Simulation summary

compound & space group & functional & optical constant k of the film at 365 nm & film n at 365 nm \\
\hline
CuGa2O4 & I41/amd & r²SCAN+U with the gap of HSE06, with independent particles & 0.26 & 2.27 \\
zirconium thallium carbide MAX phase & - & r²SCAN, with independent particles & 2.12 & 2.57 \\
K$_{2}$Ta$_{3}$Cl$_{9}$ & C2/m & r²SCAN with the gap of HSE06, with independent particles & 0.82 & 2.49 \\
AgSn2Te3 & Immm & r²SCAN, with independent particles & 3.55 & 1.69 \\